Simulation summary

[DFT (r2SCAN)] Ti2PtGa2 in P4/mbm: interband part of Im ε(ω) at a photon energy of 3 eV = 16, interband part of Im ε(ω) at a photon energy of 5 eV = 8.1
[DFT (r2SCAN)] MgPd2Ga2 in P4/mbm: interband part of Im ε(ω) at a photon energy of 0.5 eV = 47, interband part of Im ε(ω) at a photon energy of 0.75 eV = 24, interband part of Im ε(ω) at a photon energy of 1 eV = 23, interband part of Im ε(ω) at a photon energy of 1.25 eV = 27, interband part of Im ε(ω) at a photon energy of 1.5 eV = 29, interband part of Im ε(ω) at a photon energy of 2 eV = 25